r²SCAN predicts that Co2ZrSi2 (I4/mmm, tetragonal) has a formation enthalpy of -0.74 eV atom⁻¹.